Computed values

We ran RPBE on a substitutional Rh impurity (Rh(Al)) in fcc Al (remark: the same calculation in PBEsol missed its lab check) and found that its triply degenerate eigenvalue of the elastic dipole tensor (> 0 for dilatation of the crystal) is -4.4 eV.
When an In atom (bonded to 6 O; 3.56 Å from the defect) at interstitial H (charge -1; as a hydroxyl; nearest metals Ga at 2.3 Å, In at 2.4 Å, In at 2.6 Å, Zn at 2.7 Å and In at 2.9 Å) in non-crystalline In–Ga–Zn oxide with [In]:[Ga]:[Zn] = 2:1:2 is calculated with DFT (r2SCAN) (remark: not checked against measurements; a learned potential made the glass; metals trap two of the electrons, and in HSE06 such forms are almost never as stable as charge +1; without the cell's charged background, about 0.2 eV higher per unit of positive charge; with the core hole its sign may differ), the initial-state ΔBE(In 1s) vs. the In mean in the defect-free film is 0.12 eV and the ΔEB(In 1s, initial state) with respect to the same site in the defect-free cell is -0.06 eV.
When the reaction SbCl₂(g) + e⁻ → SbCl⁻(g) + Cl(g) is calculated with ωB97M-V//ωB97X-D3(BJ) (remark: not checked against measurements), the thermochemical onset at 0 K is 1.67 eV.
When an O atom (bonded to 3 In and 1 Zn; 3.59 Å from the defect) at an O vacancy (charge +2; the missing O was bonded to 2 In and 2 Zn; nearest metals In at 2.0 Å, Zn at 2.3 Å, Zn at 2.3 Å, In at 3.0 Å and Zn at 3.4 Å) in amorphous In-Ga-Zn oxide (In:Ga:Zn = 3:1:1) is calculated with LAK on r2SCAN geometries (remark: such values missed their lab check; a learned potential made the glass; includes a lasting rearrangement of the glass), the oxygen-17 quadrupolar coupling C_Q is 2.06 MHz.
We ran ωB97M-V/SMD//B3LYP-D4 on the transition state in the aqueous oxidation of the Si-H bond of Si-H on the dimer of a nine-atom cage cut from Si(100) and capped with H (a cluster model of silicon) by peracetic acid (3 further explicit waters, etchant at 1 mol/L, one-step oxidation; at this point: Si-O forms, H-O forms, Si-H breaks, O-O breaks and 2 H transfers) (remark: probably too high, as this functional overestimates saddles with a long O-O bond) and found that its Si-H Wiberg bond order (bond to the leaving group) is 0.63, its net atomic charge of the silicon centre from intrinsic atomic orbitals is 0.07 e, its IAO charge q(H) of the leaving atom is 0.03 e and its Si-O WBO (bond being formed) is 0.12.
When an O atom (bonded to H and C, and to Cu of the surface) of intact adsorbed EtOH on adsorbate-free Cu (100) facet (coverage 0.99 per nm²) is calculated with RPBE ΔSCF on r2SCAN+rVV10 geometries (remark: not checked against measurements), the core-level O 1s binding-energy shift (relative to O bonded to H and C in gaseous EtOH, after adding the adsorbate-free surface's work function) is -1.39 eV.
We ran RPBE//rev-vdW-DF2 on RuH₂(PF₃)₂(a) → RuH₂(PF₃)(a) + PF₃(a) on the (110) face of CsCl-prototype RuSi terminated by both Ru and Si (remark: this method puts whole depositions too far uphill) and found that its surface reaction energy ΔE, each adsorbate in its own cell is 0.02 eV.
We ran r2SCAN+rVV10 on the reaction O-H* + GeH4 → O-GeH3* + H2 on dried amorphous SiO2, with strained, exposed Si and 1.4 free OH per nm² (1.45 nm² cell) (remark: one patch of a glass that a learned potential made; the slab has a lower form) and found that its H-H separation at the saddle point (bond formed in the reaction) is 0.89 Å, its Ge–O separation at the saddle point for the bond that forms is 2.24 Å, its O–H separation at the saddle point for the bond that breaks is 1.38 Å, its Ge–H separation at the saddle point for the bond that breaks is 1.89 Å and its lower bound on ν_imag of the transition state is 1056 cm⁻¹.
When the perovskite polymorph of SrHfO₃ ((110) film at 0% biaxial strain, space group P-1, pseudocubic axes a ≤ b, single domain at 0 K and fixed strain) is calculated with DFT (PBEsol) (remark: not checked against measurements), the smallest principal value of the zero-frequency dielectric tensor is 27.8, the second-largest principal static dielectric constant is 31.0 and the largest principal static dielectric constant is 31.9.
We ran r2SCAN+rVV10//rev-vdW-DF2 on the reaction Ru(cod)(CO)3* + O* → Ru(CO)3* + cyclo[CH(O)CH2CH2CHCHCH2CH2CH]* on Ru(0001) (cod: 1,5-cyclooctadiene) (remark: this method puts whole depositions too far uphill; a ligand is bound by another atom than usual) and found that its surface reaction energy ΔE, each adsorbate in its own cell is 0.67 eV.
We ran scalar-relativistic r2SCAN on a free pair of neutral helium and chromium atoms (lowest electronic state found, relative to the separate atoms) (remark: not checked against measurements) and found that its energy relative to the separated atoms at R = 1.2 Å is 5.565 eV, its energy relative to the separated atoms at R = 1.3 Å is 3.624 eV, its energy relative to the separated atoms at R = 1.4 Å is 2.399 eV, its energy relative to the separated atoms at R = 1.5 Å is 1.629 eV, its energy relative to the separated atoms at R = 1.6 Å is 1.141 eV and its energy relative to the separated atoms at R = 1.8 Å is 0.620 eV.
When an O atom (bonded to 2 In and 1 Ga; to 2 In, 1 Ga and 1 Zn without the defect; 3.33 Å from the defect) at an O vacancy (charge +2; the missing O was bonded to 2 In, 1 Ga and 1 Zn; nearest metals In at 2.3 Å, Zn at 2.5 Å, In at 3.0 Å, Ga at 3.3 Å and Ga at 3.4 Å) in a-InGaZnO₄ (cooling rate 270 K/ps) is calculated with DFT (r2SCAN) (remark: such values missed their lab check; a learned potential made the glass; includes a lasting rearrangement of the glass), the oxygen-17 quadrupolar coupling C_Q is 5.32 MHz and the quadrupole asymmetry parameter η is 0.22.
We ran ωB97X-D3(BJ) on gaseous RuI3⁻ (quintet, anion of: ruthenium triiodide) and found that its vibrational zero-point energy is 0.044 eV.
When the reaction Ru(chd)(CO)3 → Ru(chd)(CO)2* + CO (Ru(chd)(CO)3 = tricarbonyl(1,3-cyclohexadiene)ruthenium) on amorphous Si3N4 with 4.3 NH2 and 4.3 NH per nm² (1.16 nm² cell, gas at 10 Pa) is calculated with transition-state theory on ωB97M-V//r2SCAN+rVV10 (remark: r2SCAN+rVV10 missed its lab check on sticking probabilities; its edge-sharing tetrahedra may be unusually reactive; one patch of a glass that a learned potential made; the slab has a lower form), the Arrhenius activation energy at 250 °C, relative to the adsorbed state is 1.61 eV, the log k (base 10, k in s⁻¹) for the surface reaction from the adsorbed state at 250 °C is -2.3, the common logarithm of the rate coefficient for the reverse process (per second) at 250 °C is 4.4 and the base-10 logarithm of the reactive sticking coefficient, 250 °C is -12.8.
We ran harmonic transition-state theory on r2SCAN+rVV10//rev-vdW-DF2 on loss of one Cl atom from adsorbed CH₃Cl to the surface, forming CH₃* and Cl*, on Si-terminated NbSi₂(101̄2) (remark: the same calculation in rev-vdW-DF2 missed its lab check on barriers) and found that its log10 of the forward rate coefficient in s⁻¹ at 200 °C is 7.8, its log10 of the forward rate coefficient in s⁻¹ at 300 °C is 8.9, its log10 of the forward rate coefficient in s⁻¹ at 400 °C is 9.6, its log₁₀(k_−1/s⁻¹), reverse step, per site with θ = 1 for each reacting adsorbate, T = 300 °C is -9.7 and its common logarithm of the reaction probability per molecule striking the surface from the gas at 300 °C is -2.8.
When a Zn atom (bonded to 4 O; 2.60 Å from the defect) at interstitial H (charge +1; as a hydroxyl; nearest metals In at 2.6 Å, Zn at 2.6 Å, In at 2.7 Å, In at 2.8 Å and Ga at 3.2 Å) in non-crystalline In–Ga–Zn oxide with [In]:[Ga]:[Zn] = 4:1:1 is calculated with HSE06 on r2SCAN geometries (remark: such values missed their lab check; a learned potential made the glass), the nuclear quadrupole coupling constant C_Q of ⁶⁷Zn is 25.8 MHz.